Computed values

According to r2SCAN, NbRh2Pt [P4/mmm] has a density of states within about 0.4 eV of the Fermi level of 0.559 states/eV per atom. According to HSE06, H substituting for O in pyrite-type SnO2 [Pa-3] (1 in 16) has a calculated widest gap near the Fermi level of 3.060 eV and a calculated gap between filled and empty levels of 0.000 eV. As measured, SnO2 (P42/mnm) has a band gap of 3.5 eV (n-type electrode). According to PBEsol, Y3Cu2 [Cmmm] has a volume of 23.1 Å³ per atom. At the r2SCAN level, the (110) Fe4Pt3Ni surface [P4/mmm] (slab thickness = 5.6 Å) shows a density of states within about 0.2 eV of the Fermi level of 0.871 states/eV per atom, a spin polarisation near the Fermi level of -58.02 % and a largest spin moment on one atom of 3.451 μB.